formula, system, theory, remark, result
Si adatoms on the Ni-terminated (100) surface of δ-Ni2Si (axes b < a < c), 1.05 nm² cell, optB88-vdW//rev-vdW-DF2, not checked against measurements, "mean formation energy per adsorbate (1.0 per nm², against SiH4(g) and H2(g)) -0.53 eV; mean formation energy per adsorbate (3.8 per nm², against SiH4(g) and H2(g)) -0.51 eV; mean formation energy per adsorbate (7.6 per nm², against SiH4(g) and H2(g)) -0.50 eV; mean formation energy per adsorbate (9.6 per nm², against SiH4(g) and H2(g)) -0.44 eV; mean formation energy per adsorbate (11.5 per nm², against SiH4(g) and H2(g)) -0.42 eV; mean formation energy per adsorbate (13.4 per nm², against SiH4(g) and H2(g)) -0.40 eV"
[VO2(C4H4O6)(H2O)]− in water, "distorted trigonal bipyramidal, singlet, ligand bound by 1 alcohol O and 1 carboxyl O, protonated at alcohol O and carboxyl O; ligand, in any protonation state: L-tartrate", B3LYP-D4/C-PCM with no outer waters, -, bond length from V to the ligand's alcohol O 1.903 Å; bond length from V to the ligand's carboxyl O 1.974 Å; bond length from V to oxo 1.626 Å; bond length from V to water 2.126 Å